Compound	Symmetry	Functional	Result
PaLaN2Te	I4mm	r2SCAN shifted to the HSE06 gap	ordinary refractive index at 589 nm 3.68; refractive index nc at 589 nm 3.23
Ta2K2O3F6	Pnma	r2SCAN shifted to the HSE06 gap	RI at 589 nm (along a) 1.65; n (E ∥ b, λ = 589 nm) 1.69; refractive index nc at 589 nm 1.65
Nd3S2Cl5	P21/c	r2SCAN+rVV10 shifted to the HSE06 gap	n (E ∥ b, λ = 589 nm) 2.14; RI (589 nm, ⊥ bc plane) 2.18; refractive index nc at 589 nm 2.22
CaC2	C2/m	r2SCAN shifted to the HSE06 gap	refractive index for 589 nm light polarised at an angle of 28° to the a-axis 1.86; n(589 nm) at 28° from the b axis 1.86; n (λ = 589 nm, E nearly ⊥ ab) 2.22
C21H17AsO	P21	r2SCAN+rVV10 shifted to the HSE06 gap	refractive index for 589 nm light polarised at an angle of 14° to the a-axis 1.78; n (E ∥ b, λ = 589 nm) 1.94; refractive index n for 589 nm light polarised at 12° to the c axis 2.37
Cu8Fe2O21P4	C2	r2SCAN+U shifted to the HSE06 gap	n (E ∥ b, λ = 589 nm) 2.10; refractive index for 589 nm light polarised at an angle of 9° to the a-axis 2.15; n (λ = 589 nm, E nearly ⊥ ab) 2.30
IrAgNaF6	P-31c	r2SCAN shifted to the HSE06 gap	ordinary refractive index at 589 nm 1.87; refractive index nc at 589 nm 1.94
VZnF5	P21/c	r2SCAN+U shifted to the HSE06 gap	refractive index nc at 589 nm 1.51; RI (589 nm, ⊥ bc plane) 1.57; n (E ∥ b, λ = 589 nm) 1.58
GdInSe2	R-3m	r2SCAN+rVV10 shifted to the HSE06 gap	ordinary refractive index at 589 nm 3.35; refractive index nc at 589 nm 3.72
PbCo3C4O12	R32	r2SCAN+U shifted to the HSE06 gap	ordinary refractive index at 589 nm 1.94; refractive index nc at 589 nm 1.72
CrBiF6	R-3	r2SCAN+U shifted to the HSE06 gap	ordinary refractive index at 589 nm 1.65; refractive index nc at 589 nm 1.67
MoPO4	Cmcm	r2SCAN+U shifted to the HSE06 gap	RI at 589 nm (along a) 1.88; n (E ∥ b, λ = 589 nm) 1.92; refractive index nc at 589 nm 1.96
Cu2InGaS4	I-42m	r2SCAN shifted to the HSE06 gap	ordinary refractive index at 589 nm 2.74; refractive index nc at 589 nm 2.90
Li2AgC2O6	P-1	r2SCAN shifted to the HSE06 gap	refractive index n for 589 nm light polarised at 55° to the c axis 1.62; refractive index n for 589 nm light polarised at 47° to the c axis 2.13; refractive index for 589 nm light polarised at an angle of 31° to the a-axis 2.49
LiUO2(AsO4)·4H2O	P4/n	r2SCAN+rVV10 shifted to the HSE06 gap	ordinary refractive index at 589 nm 1.60; refractive index nc at 589 nm 1.69
C14H10CuN4O6S2	P-1	r2SCAN+rVV10 shifted to the HSE06 gap	n(589 nm) at 44° from the b axis 1.51; refractive index for 589 nm light polarised at an angle of 29° to the a-axis 1.97; n(589 nm) at 47° from the b axis 1.99
α-KAlN4H8	-	r2SCAN shifted to the HSE06 gap	RI at 589 nm (along a) 1.56; n (E ∥ b, λ = 589 nm) 1.59; refractive index nc at 589 nm 1.59
Na3RhTi2S6	C2/m	r2SCAN shifted to the HSE06 gap	n (E ∥ b, λ = 589 nm) 0.88; refractive index nc at 589 nm 2.01; RI (589 nm, ⊥ bc plane) 2.49
Ba3GeSe4	Pmn21	r2SCAN+rVV10 shifted to the HSE06 gap	RI at 589 nm (along a) 2.70; n (E ∥ b, λ = 589 nm) 2.54; refractive index nc at 589 nm 2.54
CuGeO3	P-1	r2SCAN shifted to the HSE06 gap	refractive index n for 589 nm light polarised at 24° to the c axis 1.82; n(589 nm) at 28° from the b axis 1.96; refractive index for 589 nm light polarised at an angle of 51° to the a-axis 1.99
Sr2YAgSe4	P2/m	r2SCAN+rVV10 shifted to the HSE06 gap	refractive index for 589 nm light polarised at an angle of 34° to the a-axis 2.56; n (E ∥ b, λ = 589 nm) 2.63; refractive index n for 589 nm light polarised at 15° to the c axis 2.65
Tl2VF4	I4/mmm	r2SCAN+U shifted to the HSE06 gap	ordinary refractive index at 589 nm 1.95; refractive index nc at 589 nm 1.98
C5H7N3O2S	P21/c	r2SCAN+rVV10 shifted to the HSE06 gap	refractive index for 589 nm light polarised at an angle of 29° to the a-axis 1.76; n (E ∥ b, λ = 589 nm) 1.76; refractive index n for 589 nm light polarised at 39° to the c axis 1.81
CrK2Cl3F	Immm	r2SCAN+U shifted to the HSE06 gap	RI at 589 nm (along a) 1.58; n (E ∥ b, λ = 589 nm) 1.78; refractive index nc at 589 nm 1.64